Q: What does DFT-r2SCAN give for Ti7NiSi8 (titanium nickel silicide) in Pm (+2.4% biaxial strain parallel to (001), zero out-of-plane strain)?
A: The mean distance to the nearest neighbour is 2.488 Å, the shortest distance from Ti to its first shell of neighbours is 2.514 Å and the longest distance from Ti to its first shell of neighbours is 2.844 Å.

Q: What does rev-vdW-DF2 give for ordered W0.5Mo0.5Te2 in P-3m1 (+1.5% biaxial strain parallel to (0001), zero out-of-plane strain)?
A: The mean distance to the nearest neighbour is 2.745 Å, the shortest distance from W to its first shell of neighbours is 2.747 Å and the longest distance from W to its first shell of neighbours is 2.747 Å.

Task: estimate the DFT-PBEsol result for Al2Ga2InYP6 in Cm (-2.4% biaxial strain parallel to (010), zero out-of-plane strain).
Answer: mean distance to the nearest neighbour 2.357 Å, shortest distance from Al to its first shell of neighbours 2.298 Å and longest distance from Al to its first shell of neighbours 2.416 Å

Q: What does rev-vdW-DF2 give for WHfS4 (tungsten hafnium sulfide) in P3m1 (at the lattice parameters of WHfSe4)?
A: The mean distance to the nearest neighbour is 2.507 Å and the mean distance from the S site to its 3 nearest neighbours is 2.507 Å.

Task: estimate the PBE+D3(BJ) result for InTe in C2/m (on the lattice of InSe).
Answer: mean distance to the nearest neighbour 2.765 Å and mean distance from the Te site to its 3 nearest neighbours 2.829 Å

Q: What does DFT (LDA) give for NbAs2 (niobium arsenide) in C2/m ([010]–[100] shear strain: +1.5%)?
A: The mean distance to the nearest neighbour is 2.579 Å, the shortest distance from Nb to its first shell of neighbours is 2.631 Å and the longest distance from Nb to its first shell of neighbours is 3.347 Å.

Q: What does DFT-PBEsol give for PtPdSn8 in C222 (+2% uniaxial strain along [100], other dimensions held)?
A: The mean distance to the nearest neighbour is 2.792 Å, the shortest distance from Sn to its first shell of neighbours is 2.791 Å and the longest distance from Sn to its first shell of neighbours is 2.813 Å.

Q: What does DFT-PBE give for tetragonal GeO2 ([100]–[001] shear strain: +4.5%)?
A: The mean distance to the nearest neighbour is 1.878 Å, the shortest distance from Ge to its first shell of neighbours is 1.878 Å and the longest distance from Ge to its first shell of neighbours is 1.948 Å.